Computed values

scalar-relativistic CCSD(T) predicts that an isolated system of one neutral vanadium atom and one neutral lutetium atom (lowest electronic state found, classical scattering by the repulsive part of the potential, by centre-of-mass energy) (remark: not checked against measurements; less sure, as one determinant describes the pair poorly) has a transport cross section at 100 eV of 3.92 Å², a transport cross section at 300 eV of 2.52 Å², a transport cross section at 1000 eV of 1.45 Å² and a transport cross section at 3000 eV of 0.783 Å². r²SCAN+rVV10//rev-vdW-DF2 predicts that the reaction 3/2 Mo(s) + MoCl5(g) → 5/2 MoCl2(s) (remark: this method missed its lab check, putting depositions too far uphill) has a reaction energy without zero-point or thermal corrections of -3.41 eV, a reaction free energy at 200 °C with each gas at 1 bar of -2.19 eV, a reaction free energy at 300 °C with each gas at 1 bar of -1.95 eV and a reaction free energy at 400 °C with each gas at 1 bar of -1.71 eV.